{"compound": "LaIrAsO", "space_group": "P4/nmm", "method": "r2SCAN", "magnetization M [μB per atom]": 0.00}
{"compound": "Sr4Mn3O10", "space_group": "Cmce, #64", "method": "r2SCAN+U", "largest altermagnetic splitting between spin-up and spin-down bands [eV]": 0.07, "average altermagnetic spin splitting [eV]": 0.006, "E(lowest non-altermagnetic order) − E(lowest altermagnetic order) [meV per magnetic atom]": 0.0}
{"compound": "K2Te5", "space_group": "Cmcm, #63", "method": "r2SCAN+rVV10", "theoretical lowest direct bandgap [eV]": 0.16}
{"compound": "Th2CF2", "space_group": "P-3m1, #164", "method": "r2SCAN+rVV10", "magnetization M [μB per atom]": 0.00}
{"compound": "Pr4Mn3GeO12", "space_group": "P-1, #2", "method": "r2SCAN+U", "heat of formation [eV atom⁻¹]": -2.93}
{"compound": "Cs2CrSe2", "space_group": "Ibam, #72", "method": "r2SCAN", "heat of formation [eV atom⁻¹]": -1.10}
{"compound": "NaSr4B3N6", "space_group": "Im-3m, #229", "method": "PBE", "D_calc [g/cc]": 3.73, "energy above the convex hull of competing phases [meV atom⁻¹]": -54, "E_coh per atom [eV atom⁻¹]": 5.19, "measured": "density = 3.754 g/cm³ (cubic, calculated from X-ray cell)"}
{"compound": "LiBa2B5O10", "space_group": "P21/m, #11", "method": "r2SCAN", "r2SCAN high-frequency relative permittivity": 2.81}